Computed values

With PBEsol, we obtain for NbRu₂Ta (space group P4/mmm, no. 123) (under biaxial strain of +0.75% in the (001) plane) a (001) out-of-plane strain of -0.925 %.
Calculations on HfZrSe4 (space group I-4m2) (+2.25% biaxial strain in the (001) plane) with PBEsol yield a (001) out-of-plane strain of -1.160 %.
With PBEsol, we obtain for Ba₂O₉SrTi₃ (space group P4mm, no. 99) (under biaxial strain of +1.2% in the (001) plane) a (001) out-of-plane strain of -1.292 %.
Calculations on CdSe₄TiZn (space group I4̄, no. 82) (under biaxial strain of +3% in the (001) plane) with PBEsol yield a (001) out-of-plane strain of -3.607 %.
Calculations on Hf₃O₈Zr (space group P4̄m2, no. 115) (under biaxial strain of +2.4% in the (001) plane) with PBE yield a (001) out-of-plane strain of -0.837 %.
Calculations on zinc indium selenide (ZnIn₂Se₄) (space group I4̄, no. 82) (under biaxial strain of -1% in the (001) plane) with PBE yield a (001) out-of-plane strain of 0.951 %.
Calculations on rutile ruthenium(IV) oxide (under biaxial strain of -1.2% in the (001) plane) with PBEsol yield a (001) out-of-plane strain of 0.887 %.
Calculations on PPbSY (space group P4/mmm, no. 123) (under biaxial strain of -4.5% in the (001) plane) with PBE yield a (001) out-of-plane strain of 1.304 %.